First-principles data

At the r2SCAN+rVV10 level, neutral V(Mn) in MnCu3Al4 (P4/mmm, no. 123) (32-atom cell, from the pure elements) (remark: doubtful: it includes the strain energy of another functional's geometry) shows an E_f of 1.29 eV.

According to r2SCAN, B(N) (next to 1 Mo and 5 Ta) in Ta3MoN4 (P2/m, no. 10) (1 in 16) has a near-Fermi-level density of states (DOS, window half-width ≈ 0.4 eV) of 0.309 states/eV per atom.

At the HSE06 level, P(O) in AcOH (R-3m, no. 166) (1 in 8) shows a calculated width of the largest electronic gap close to EF of 1.799 eV, a calculated energy gap between occupied and unoccupied states of 0.000 eV and a total magnetic moment per cell of 1 μB.

According to LDA, a CaMgAgGa(110) slab (F-43m, no. 216) (9.8 Å film) has a work function φ of 3.27 eV.

According to DD-RSH-CAM, neutral Mn(Cl) (site 2 of 2) in Na2PbMnCl6 (R3, no. 146) (30-atom cell) has a calculated width of the largest electronic gap close to EF of 2.116 eV, a calculated energy gap between occupied and unoccupied states of 2.031 eV, a total magnetic moment per cell of 19 μB and a maximum local spin moment of 4.686 μB.

At the rVV10 level, neutral Zr(Hf) in Hf2ZrSn2Se10 (P-1, no. 2) (30-atom cell, from the pure elements) shows an E_f of -0.10 eV.

According to HSE06, Sn2Ge2SeS5 (P2_1, no. 4) has a calculated band gap of 2.13 eV.

According to r2SCAN, a PbTe2(100) slab (I4/mcm, no. 140) (3.4 Å film) has a mean nearest-neighbour distance of 2.956 Å, a film thickness (nucleus to nucleus) of 1.576 Å and a minimum distance between any two atoms of 2.828 Å.

According to GAM, MgHfZnCd (Pmmm, no. 47) has a mean atomic volume of 20.0 Å³ per atom.

At the MACE-MPA-0 (machine-learned potential) level, Sn2Si3Ge (P2_1, no. 4) shows an arithmetic mean of the Voigt and Reuss shear moduli of 19.49 GPa, a VRH Young's modulus of 51.42 GPa, a highest Γ-point phonon frequency of the simulation cell of 372.3 1/cm, a ν (Hill average) of 0.319, a theoretical Vickers hardness (Hv, empirical model) of 2.943 GPa and a vL (polycrystal) of 3.925 km/s.

According to PBEsol, a Nb6WPd(100) slab (I4/mmm, no. 139) (11.4 Å film) has a work function φ of 4.45 eV.

According to PBEsol, neutral V(O) (next to 4 Nd) in neodymium stannate (Fd-3m, no. 227) (44-atom cell) has a total magnetic moment per cell of 26 μB and a maximum local spin moment of 3.018 μB.

At the SevenNet-l3i5+D3(BJ) (machine-learned potential) level, neutral V(Hf) (site 2 of 2) in a sheet of Hf2ZrS4Se2 (36-atom cell, from the pure elements) shows an E_f of 7.12 eV.

At the HSE06 level, Nb substituting for Ta in Hf2TaMoSi2 (Pmc21) (1 in 4) shows a near-Fermi-level density of states (DOS, window half-width ≈ 0.4 eV) of 0.210 states/eV per atom.

According to LDA, a (100) slab of TiIrAl2 (about 8 Å thick, with Pt for the outermost Al) has a work function φ of 5.00 eV.

According to SCAN, As(Sb) in Ti2FePtSb2 (Fdd2, no. 43) (1 in 8) (remark: doubtful: it includes the strain energy of another functional's geometry) has an energy of substitution of -0.08 eV.